Calculated properties

According to r2SCAN, vacancy-trapped oxygen in Ir (Fm-3m) (O next to 3 Ir, including the vacancy's formation, O taken from O2 gas) (remark: not checked against measurements) has a heat of solution without zero-point correction of 1.86 eV and an E_sol (with ZPE) of 1.91 eV. At the RPBE on r2SCAN geometries level, Ni replacing Si in TiSi2 (Fddd) (remark: not checked against measurements) shows a solution energy of Ni relative to bulk Ni and bulk Si of 1.00 eV. According to HSE06 on r2SCAN geometries, an In atom dissolved interstitially in amorphous SiOCN with 11% H content (charge 0, mean over cells' lowest sites) (remark: not checked against measurements; the glass is a bond-switching model) has a solution energy relative to a free In atom of -0.58 eV. At the r2SCAN level, I at a vacancy trap on the Al sublattice of CuAl2 (I4/mcm) (I next to 4 Cu and 11 Al, including the vacancy's formation, I taken from I2 gas, removed Al referred to the pure element) (remark: not checked against measurements) shows a heat of solution without zero-point correction of 2.78 eV and an E_sol (with ZPE) of 2.80 eV. At the PBEsol on r2SCAN geometries level, an extra Fe atom in amorphous SiO2 (charge +1, Fermi level at mid-gap, mean over cells' lowest sites) (remark: not checked against measurements; a learned potential made the glass) shows a formation energy in the Fe-rich limit (bulk Fe reference) of 3.63 eV and a solution energy relative to a free Fe atom of -2.03 eV. At the r2SCAN level, Cu replacing Ti in TiAl3 (I4/mmm) (rich limits set by the pure elements or spontaneous vacancies, ignoring other compounds) (remark: not checked against measurements) shows a heat of solution of bulk copper at the Ti-rich limit of 2.15 eV and a heat of solution of bulk copper at the Al-rich limit of 0.42 eV. At the r2SCAN level, an additional copper atom in the amorphous LaAlO3 matrix (charge 0, mean over cells' lowest sites) (remark: not checked against measurements; a learned potential made the glass; charge or spin leaves the guest in some cells) shows a formation energy in the Cu-rich limit (bulk Cu reference) of 2.56 eV and a solution energy relative to a free Cu atom of -1.34 eV. According to rev-vdW-DF2 on r2SCAN+rVV10 geometries, one H2O molecule in SiO2 (amorphous, densified) (at one cell's lowest site, centred 2.74 Å from the nearest atom of the undisturbed glass, closest contact H to O 2.10 Å) (remark: not checked against measurements; the glass is a bond-switching model) has an incorporation energy E_inc (free-gas reference, negative means bound) of -0.51 eV. According to HSE06 on r2SCAN geometries, an extra Al atom in amorphous WO3 (charge +3, Fermi level at mid-gap, mean over cells' lowest sites) (remark: not checked against measurements; a learned potential made the glass) has a solution energy relative to a free Al atom of -12.60 eV. At the PBEsol on r2SCAN geometries level, Rh replacing Ni in NiAl (Pm-3m) (rich limits set by the pure elements or spontaneous vacancies, ignoring other compounds) (remark: not checked against measurements) shows a heat of solution of bulk rhodium at the Ni-rich limit of -0.57 eV and a heat of solution of bulk rhodium at the Al-rich limit of -1.69 eV. At the HSE06 on r2SCAN geometries level, an extra Ru atom in amorphous Si3N4 (charge +3, Fermi level at mid-gap, mean over cells' lowest sites) (remark: not checked against measurements; a learned potential made the glass; the guest binds to a flaw of the glass in some cells) shows a solution energy relative to a free Ru atom of -0.40 eV. At the r2SCAN level, interstitial N in Mo (Im-3m) (most stable site, N next to 6 Mo, N taken from NH3 with release of H2) (remark: this method missed its lab check on heats of solution) shows a heat of solution without zero-point correction of 1.57 eV and an E_sol (with ZPE) of 1.15 eV. According to DD-PBE0 on r2SCAN geometries, an extra Mo atom in organosilicate glass (SiCOH) with one methyl group to each Si (charge +1, Fermi level at mid-gap, mean over cells' lowest sites) (remark: not checked against measurements; the glass is a bond-switching model) has a solution energy relative to a free Mo atom of -1.09 eV. According to PBEsol on r2SCAN geometries, a Mn interstitial in TiN (Fm-3m) (remark: not checked against measurements) has a Mn defect formation energy (reference: elemental bulk Mn) of 6.69 eV. According to HSE06 on r2SCAN geometries, an additional aluminum atom in the amorphous ZrSiO4 matrix (charge +3, Fermi level at mid-gap, mean over cells' lowest sites) (remark: not checked against measurements; a learned potential made the glass) has a solution energy relative to a free Al atom of -8.00 eV. At the r2SCAN+rVV10 level, one H2 molecule in Al2O3 in the amorphous state (at one cell's lowest site, centred 2.08 Å from the nearest atom of the undisturbed glass, closest contact H to O 2.00 Å) (remark: not checked against measurements; a learned potential made the glass) shows an incorporation energy E_inc (free-gas reference, negative means bound) of 0.17 eV and an E_sol(with ZPE) − E_sol(without ZPE) of 0.19 eV.